Calculated properties

Cl$_8$Cs$_4$HgZn (Pm, #6) / DFT (PBEsol) (remark: doubtful) / hole effective mass m$_h$* harmonically averaged over directions 1.241 m_0
Cd$_2$Mg$_3$Te$_6$Zn (Cm, #8) / GLLB-SC / hole effective mass m$_h$* harmonically averaged over directions 0.309 m_0
BiSb$_5$Te$_9$ (Cm, #8) / PBE+D3(BJ) (remark: doubtful: the gap is so narrow that the bands may be inverted) / hole effective mass m$_h$* harmonically averaged over directions 0.084 m_0
Br$_2$ClF$_7$Na$_8$Tl$_2$ (Pm, #6) / DFT (PBEsol) / hole effective mass m$_h$* harmonically averaged over directions 0.762 m_0